When a Ga atom (bonded to 4 O at 1.83 to 1.86 Å) (the lower in coupling of 2 such) in InGaZnO4 (amorphous) (defect-free, melt-quenched sample 1) is calculated with r2SCAN with semicore states (remark: such values missed their lab check; a learned potential made the glass), the quadrupole interaction constant C_Q of the ⁷¹Ga nucleus is -11.7 MHz.